Simulation summary

crystal; space group; system; theory; ΔEf [eV]
rhombohedral MgScAu4Al2 intermetallic; R-3m, rhombohedral; neutral Al-on-Au antisite defect (next to 4 Al, 6 Au, 3 Mg and 1 Sc), vs. pure elements, 32 atoms/cell; r2SCAN; 0.70